single Re atom on suspended graphene with a hexavacancy (one C6 ring missing) whose 6 rim atoms are each saturated with one F was studied in RPBE on r2SCAN+rVV10 geometries (remark: the same calculation in r2SCAN+rVV10 missed its lab check), where its energy change from an adatom on the pristine sheet to the transition state for crossing the sheet equals 0.53 eV.